According to PBE+D3(BJ), the (11-20) surface of AlBiO3 (R-3) (7.6 Å film) has an IP of 5.99 eV.
According to DFT (PBEsol), the Sr2OS (11-20) surface (R-3m) (4.0-Å-thick slab) has an IP of 4.31 eV.
According to PBE+D3(BJ), the (10-10) facet of MgZn5O6 (magnesium zinc oxide) (P31m) (4.9-Å-thick slab) has an IP of 6.24 eV.
At the DFT (PBEsol) level, a (110)-oriented film of zinc tin antimonide (~9 Å thick, outermost Sb replaced by As) shows an IP of 4.75 eV.
At the HSE06@PBE level, the BaTaSbO6 (11-20) surface (P312) (5.4-Å-thick slab) shows an IP of 7.68 eV.
According to DFT (PBE), the (11-20) surface of InGaSbAs (R3m) (4.4 Å film) has an IP of 5.04 eV.
At the RPBE level, the lithium metagermanate (110) surface (Cmc2_1) (9.5-Å-thick slab) shows an IP of 5.52 eV.
According to MS2, a free-standing 2D crystal of InGa3Se4 (indium gallium selenide) (Cm) (1 layer thick) (remark: doubtful) has an IP of 6.09 eV.